[unimolecular rate theory on ωB97M(2)//PBE0-D3(BJ)] gaseous CH2CCHNH2, 10 Pa in 100 Pa of N2 (remark: the same calculation in ωB97M-V missed its lab check on main-group rates; faster routes may be missing): log k upper limit (base 10, k in s⁻¹) for total one-step unimolecular decomposition at 100 °C = -27.5, log k upper limit (base 10, k in s⁻¹) for total one-step unimolecular decomposition at 200 °C = -17.9, log k upper limit (base 10, k in s⁻¹) for total one-step unimolecular decomposition at 300 °C = -11.7, log k upper limit (base 10, k in s⁻¹) for total one-step unimolecular decomposition at 400 °C = -7.5, conservative (lower-bound) decomposition temperature, total one-step unimolecular rate of 0.01 s⁻¹ = 615 °C